Calculated properties

When W on Ga's site in wurtzite GaN (P63mc) (charge +3) is calculated with DFT-r2SCAN, the distance from W to N (the 4 nearest N) is 1.88 Å and the stretching force constant between W and N (the 4 nearest N) is 23.2 eV/Å².
When interstitial W in wurtzite AlN (P63mc) (neutral) is calculated with DFT-PBEsol (remark: from a small supercell, whose images affect the defect strongly), the distance from W to N (the 3 nearest N) is 2.18 Å, the stretching force constant between W and N (the 3 nearest N) is 13.4 eV/Å², the distance from W to Al (the 3 nearest Al) is 2.29 Å, the stretching force constant between W and Al (the 3 nearest Al) is 15.6 eV/Å², the distance from W to N (the 4th to 6th nearest N) is 2.31 Å and the stretching force constant between W and N (the 4th to 6th nearest N) is 5.6 eV/Å².